Computed values

formula	case	functional	remark	result
gaseous W(C6H6)⁺	doublet, cation of: (benzene)tungsten	ωB97X-D3(BJ)	-	zero-point energy 2.790 eV
gaseous ReO3(OH)⁻	doublet, anion of: hydroxotrioxorhenium	ωB97X-D3(BJ)	-	zero-point energy 0.627 eV; lowest harmonic wavenumber 178 cm-1; highest harmonic wavenumber 3762 cm-1
gaseous Ir(SiH3)(CO)4⁺	doublet, cation of: tetracarbonyl(silyl)iridium	ωB97X-D3(BJ)	-	zero-point energy 1.627 eV
gaseous Sc(SiH3)3⁺	doublet, rearranged, cation of: tris(silyl)scandium	ωB97X-D3(BJ)	-	zero-point energy 2.058 eV
gaseous MnO3Cl	name: chlorotrioxomanganese	ωB97X-D3(BJ)	-	zero-point energy 0.338 eV; lowest harmonic wavenumber 234 cm-1; highest harmonic wavenumber 1122 cm-1
gaseous AlMe(SH)⁺	singlet, cation of: methyl(sulfanyl)aluminium	ωB97X-D3(BJ)	-	zero-point energy 1.229 eV; lowest harmonic wavenumber 55 cm-1; highest harmonic wavenumber 3157 cm-1
gaseous WCl3(NH2)⁺	doublet, cation of: amidotrichlorotungsten	ωB97X-D3(BJ)	-	zero-point energy 0.809 eV; lowest harmonic wavenumber 56 cm-1; highest harmonic wavenumber 3578 cm-1
gaseous SnMe(NMe2)3⁻	doublet, anion of: tris(dimethylamido)(methyl)tin	ωB97X-D3(BJ)	-	zero-point energy 7.557 eV
gaseous NEt2⁺	singlet, rearranged, cation of: diethylaminyl radical	ωB97X-D3(BJ)	-	zero-point energy 3.808 eV
gaseous IrBr(CO)3⁺	doublet, cation of: bromotricarbonyliridium	ωB97X-D3(BJ)	-	zero-point energy 0.721 eV; lowest harmonic wavenumber 59 cm-1; highest harmonic wavenumber 2340 cm-1
gaseous SnCl4(PMe3)	name: tetrachloro(trimethylphosphine)tin	ωB97X-D3(BJ)	-	zero-point energy 3.287 eV
gaseous SiCp⁻	singlet, rearranged, anion of: (cyclopentadienyl)silicon	ωB97X-D3(BJ)	a ground state's spin is unsure	zero-point energy 2.211 eV